Calculated properties

* 3C-SiC in F-43m, substitutional O impurity at the C site next to a Si vacancy defect, 3C polytype, charge 0, spin 1, about C3v symmetry, nucleus: C with 4 Si at 1.88 to 1.91 Å, 2.98 Å from the atom with the most spin, mean of 3 alike: DD-PBE0 on HSE06 geometries isotropic HFCC for ¹³C 5.43 MHz, b(¹³C) (where A∥ = a + 2b) 1.44 MHz, atomic spin population (Voronoi partitioning) 0.025 electrons